DFT results

formula & symmetry & system & theory & remark & ¹⁷⁷Hf Fermi contact hyperfine interaction [MHz] & ¹⁷⁷Hf anisotropic hyperfine parameter b (A∥ = a + 2b) [MHz] \\
\hline
monoclinic hafnium dioxide & P2$_{1}$/c & tantalum at the hafnium position, charge -1, spin 1, about C1 symmetry, nucleus: Hf with 7 O at 2.04 to 2.26 Å, 3.39 Å from the atom with the most spin & PBEsol on HSE06 geometries & hardly checked against measurements for such a metal; the isotropic part lacks core polarization & 7.42 & -0.26 \\